DFT results

Compound	Case	Theory	Remark	ε(0/3+) − E$_v$ [eV]	E$_c$ − ε(0/3+) [eV]
sinoite (disilicon dinitride oxide)	$\mathrm{Er_{Si}}$	HSE06	the carriers may be the host's own; a charge may not be stable; the host's gap may be too narrow; not checked against measurements; 4f levels left out	0.62	5.97